Computed values

1. clean C54 TiSi2(001) surface, Zn atom (bonded to 2 C, and to 2 Si and 2 Ti of the surface) of intact adsorbed ZnMe2, adsorbed at a surface density of 0.64 × 10¹⁴ per cm²: RPBE ΔSCF on r2SCAN+rVV10 geometries (remark: its lab check passed, but had no case like this; the thin slab distorts; the surface is metastable, as it has a lower form; its calibration, in a metal, may not carry over) binding energy of the Zn 2p3/2 photoemission line (zero at the Fermi level, calibrated using one measured line) 1021.55 eV
2. hydroxyl-covered wurtzite-type ZnO(0001) bearing 5.6 bridge-bonded OH groups per square nanometer, surface Zn atom (bonded to 3 O, and to Cl of the adsorbate; 1.4 Å below the adsorbate-free surface's top heavy atom) beside reacted Cl2 (split into Cl (on Zn) and Cl (on O and Zn)), adsorbed at a surface density of 0.92 × 10¹⁴ per cm²: PBEsol ΔSCF on r2SCAN+rVV10 geometries (remark: its lab check passed, but had no case like this; the slab has an unscreened polarization field; the slab's own field lowers the top's lines by roughly 0.2 eV against the substrate's; its calibration, in a metal, may not carry over; other products may be lower) E_B(Zn 2p3/2) (adsorbate-free surface E_vac = 0, calibrated to one experimental line) 1024.44 eV